Crystal	Space group	Functional	Remark	Result
ordered Mg$_{0.5}$Zn$_{0.5}$Se	P$\bar{4}$m2, #115	r2SCAN and r2SCAN+rVV10	signs depend on the cell's orientation	r13 Pockels coefficient 1.38 pm/V; r51 Pockels coefficient 1.14 pm/V
Al$_{4}$ZnCa$_{3}$O$_{10}$	Pca2$_{1}$, #29	r2SCAN	signs depend on the cell's orientation	r33 Pockels coefficient -0.23 pm/V; r51 Pockels coefficient 0.18 pm/V; r13 Pockels coefficient -0.17 pm/V; r23 Pockels coefficient 0.17 pm/V; r42 Pockels coefficient 0.07 pm/V
AlAs$_{3}$O$_{9}$	Cc, #9	r2SCAN	signs depend on the cell's orientation	r51 Pockels coefficient -0.32 pm/V; r53 Pockels coefficient -0.28 pm/V; r62 Pockels coefficient -0.07 pm/V; r21 Pockels coefficient -0.01 pm/V
AlGaP$_{2}$S$_{8}$	P222, #16	r2SCAN and r2SCAN+rVV10	signs depend on the cell's orientation	r52 Pockels coefficient 0.33 pm/V; r41 Pockels coefficient 0.17 pm/V; r63 Pockels coefficient -0.02 pm/V
silicon(IV) oxide	C222$_{1}$, #20	r2SCAN	signs depend on the cell's orientation	r41 Pockels coefficient -0.21 pm/V; r63 Pockels coefficient -0.18 pm/V; r52 Pockels coefficient -0.16 pm/V
Cu$_{3}$PSe$_{2}$S$_{2}$	Pmn2$_{1}$, #31	r2SCAN	signs depend on the cell's orientation	r33 Pockels coefficient 4.45 pm/V; r23 Pockels coefficient -1.52 pm/V; r13 Pockels coefficient -1.17 pm/V; r42 Pockels coefficient -1.11 pm/V; r51 Pockels coefficient -0.79 pm/V
BeCdSi2As4	I-4	r2SCAN	signs depend on the cell's orientation	r63 Pockels coefficient 2.11 pm/V; r41 Pockels coefficient 2.02 pm/V; r51 Pockels coefficient 0.24 pm/V; r13 Pockels coefficient 0.23 pm/V
W$_{2}$Zn$_{2}$SrBa$_{3}$O$_{12}$	R3m, #160	r2SCAN	signs depend on the cell's orientation	r22 Pockels coefficient 0.60 pm/V; r33 Pockels coefficient -0.55 pm/V; r51 Pockels coefficient 0.53 pm/V; r13 Pockels coefficient 0.34 pm/V